We ran PBEsol + dilute-defect thermodynamics on Al6Re (Cmcm) (0.2 at.% excess Al) (remark: the same calculation in r2SCAN missed its lab check on diffusion in compounds; a lower path may exist; may depend on the cell's size) and found that its effective activation energy at 300 °C of diffusion by the divacancy, formation plus migration (along a) is 4.59 eV.